MACE-MPA-0+D3(BJ) (machine-learned potential) predicts that 2H-WSSe has a polycrystalline shear modulus in the Voigt-Reuss-Hill approximation of 42.47 GPa, an isotropic Young's modulus in the Voigt–Reuss–Hill (VRH) scheme of 103.0 GPa, a C11 of 213.8 GPa, a C12 of 39.87 GPa, a C13 of 17.67 GPa and a C33 of 60.53 GPa.